Q: What does HSE06 ΔSCF on r2SCAN+rVV10 geometries give for a C atom (bonded to 3 H and C; one of 6 alike) of intact adsorbed SiH2(NHtBu)2 on clean α-Al2O3(0001) (coverage 0.73 per nm²) (remark: not checked against measurements; partly dissociated, with a bond stretched by over 18%; a bond of the surface opens)?
A: The core-level C 1s binding-energy shift (relative to C bonded to 3 H and C in gaseous SiH2(NHtBu)2) is -0.44 eV.

Task: estimate the PBE0-D3(BJ)/SMD//B3LYP-D4 result for the aqueous oxidation of the Si-Si bond of SiH-Si under the dimer of a nine-atom cage cut from Si(100) and capped with H (a cluster model of silicon) by HO2⁻ (3 further explicit waters, etchant at 1 mol/L, multistep oxidation) (remark: this method missed its lab check).
Answer: overall free-energy barrier ΔG‡ (25 °C, largest climb from the reactants or any earlier minimum) 37.5 kJ mol⁻¹ and common logarithm of the transition-state theory (TST) rate per bond per second in 1 molar etchant at 25 °C 6.2

Task: estimate the rev-vdW-DF2 result for interstitial S in the subsurface of Al/Sc-terminated Al3Sc(111) (1.1 S atoms/nm², most stable site 2.15 to 4.3 Å deep) (remark: metastable, as a structure with a displaced host atom lies over 1 eV lower).
Answer: maximum host-atom displacement 1.16 angstrom and host-lattice strain energy 2.25 eV

Task: estimate the optB88-vdW//rev-vdW-DF2 result for breakdown of CH2NH2 already adsorbed on iridium (111) into CH2* and NH2* (remark: not checked against measurements).
Answer: reaction energy relative to isolated adsorbed species, without coadsorbate interactions 0.34 eV

Task: estimate the scalar-relativistic r2SCAN result for a single gas-phase pair of neutral Ca and Ru atoms (lowest electronic state found, relative to the separate atoms) (remark: not checked against measurements).
Answer: potential energy of interaction with the atoms 1.2 Å apart 39.86 eV, potential energy of interaction with the atoms 1.3 Å apart 23.53 eV, potential energy of interaction with the atoms 1.4 Å apart 13.16 eV, potential energy of interaction with the atoms 1.5 Å apart 6.739 eV, potential energy of interaction with the atoms 1.6 Å apart 2.951 eV and potential energy of interaction with the atoms 1.8 Å apart -0.361 eV

Q: What does LAK on r2SCAN geometries give for an In atom (bonded to 6 O at 2.11 to 2.59 Å) in amorphous In-Zn oxide (In:Zn = 5:1) (defect-free, quenched sample 1) (remark: such values missed their lab check, which had only other elements; a learned potential made the glass)?
A: The ¹¹⁵In quadrupole coupling C_Q (eQV_zz/h) is -201 MHz.

Q: What does PBEsol + SOC + Landauer transport give for the C11b WSi2(110) / about 10 Å of melt-quenched TaN / C11b WSi2(110) junction (the lowest in energy of 3 small samples, listed from the bottom up, close-packed rows parallel) (remark: the same calculation in r2SCAN missed its lab check on sharp joins of pure metals; a learned potential made the glass; sensitive to the cell, as the crystal has few channels)?
A: The areal resistance is 17.1 fΩ m², the mean electron reflection probability is 69.2 % and the specific Landauer conductance (per unit area) is 0.04054 ×10¹⁵ S/m².

Q: What does DD-PBE0 give for V_O in amorphous In-Ga-Zn-O (In:Ga:Zn = 1:3:2 at. ratio) (168-atom sample no. 6, Fermi level at the conduction band minimum, against ½O2) (remark: a learned potential made the glass; not checked against measurements)?
A: The E_form (q = +2, most stable site) is 3.73 eV and the E_form (q = 0, most stable site) is 2.60 eV.

Q: What does PBEsol + non-self-consistent spin-orbit coupling on rescaled r2SCAN geometries give for a freestanding nanowire (growth direction [111], diameter 0.56 nm) of Ag [Fm-3m] (10 atoms per repeat, 300 K, current along the wire) (remark: not checked against measurements; partly reconstructed from the ideal cut)?
A: The Sharvin conductance is 3.00 G₀, the ballistic conductance per unit area is 0.980 ×10¹⁵ S/m², the ballistic conductance per unit area normalised by its bulk value is 1.11 and the (σ/τ)/(σ/τ)_bulk at equal constant τ is 0.996.

Q: What does ωB97M(2)//PBE0-D3(BJ) give for the gas-phase reaction HfH(NMe2)3 → HfH(NMe2)2 + NMe2 (remark: not checked against measurements)?
A: The enthalpy of bond dissociation at 298 K is 421.8 kJ mol⁻¹.

Q: What does r2SCAN+rVV10 on rescaled rev-vdW-DF2 geometries give for a single substitutional Ag impurity in the surface plane of W(100) (remark: the same calculation in rev-vdW-DF2 missed its lab check on pure metals)?
A: The substitution energy E_sub (Ag on the W site, elemental solid reference states) is -0.27 eV and the segregation energy relative to the equivalent site 4.6 Å below the surface (negative if this site is favored) is -3.03 eV.

Task: estimate the r2SCAN on HSE06 geometries result for a complex of an Al-for-Ga substitution and a N-for-O substitution in InGaZnO4 [P2/m] (Ga and Zn ordered in rows, charge +2, spin 1/2, on the O site with 2 Ga and 2 Zn at a mean 1.99 Å, about Cs symmetry, nucleus: N with 1 O at 1.37 Å, 1 Al at 1.85 Å and 2 Zn at 2.11 to 2.12 Å, part of the defect and with the most spin) (remark: in a test radical the isotropic part was over 25% off the all-electron value).
Answer: ¹⁴N isotropic hyperfine coupling constant 34.3 MHz and ¹⁴N anisotropic hyperfine constant b (A∥ = a + 2b) 27.9 MHz

Q: What does ωB97X-D3(BJ) give for gaseous HfEt(NMe2)3⁻ (doublet, anion of: tris(dimethylamido)(ethyl)hafnium) (remark: the ion is at best metastable)?
A: The lowest Hirshfeld spin population of any NMe2 ligand is 0.04 and the max Hirshfeld ρ_spin (one NMe2 ligand) is 0.14.

Task: estimate the HISS result for an O vacancy near the interface of SiO2 on Si3N4 (0.4 Å into the amorphous SiO2 from interface 1, at a site bonded to 2 Si) (remark: one site in one model; shallow levels aren't counted; the carrier is trapped on other atoms nearby).
Answer: energetically favored charge state with the Fermi level at the top of the valence band of amorphous Si3N4 2 e and stable charge state at the CBM of amorphous Si3N4 -2 e

Q: What does r2SCAN+rVV10 give for wurtzite AlN doped with 16.7% Y on the cation sites (stress-free, one quasi-random Al40Y8N48 cell) (remark: this method missed its lab check)?
A: The εxx^∞ (x ⊥ c) is 4.72 and the ε∞ (E ∥ c) is 4.85.

Task: estimate the RPBE//rev-vdW-DF2 result for a layer of adsorbed SiCl on Mo/Si-terminated tetragonal MoSi2(110) (1.25 nm² cell) (remark: not checked against measurements).
Answer: mean formation energy per adsorbate at 0.8 per nm², referenced to SiH4(g), HCl(g) and H2(g) -1.12 eV, mean formation energy per adsorbate at 3.2 per nm², referenced to SiH4(g), HCl(g) and H2(g) -0.99 eV, mean formation energy per adsorbate at 5.6 per nm², referenced to SiH4(g), HCl(g) and H2(g) -0.97 eV, mean formation energy per adsorbate at 7.2 per nm², referenced to SiH4(g), HCl(g) and H2(g) -0.93 eV and mean formation energy per adsorbate at 8.0 per nm², referenced to SiH4(g), HCl(g) and H2(g) -0.82 eV